{"formula": "InP", "sg": "F-43m", "case": "Frank partial of interstitial type, Burgers vector 1/3⟨111⟩, line along ⟨110⟩, fault plane (111), lowest core structure found, dipole array with cores 21 Å apart", "xc": "r2SCAN meta-GGA", "remark": "not checked against measurements; the cell has little or no gap, so it may not be converged", "length of the most compressed In-P bond, P core [angstrom]": 2.46, "largest In–P bond distance at the P core [angstrom]": 2.97, "d_min(P-P) at the P core [angstrom]": 2.15, "d_max(P–P) at the P core [angstrom]": 2.19}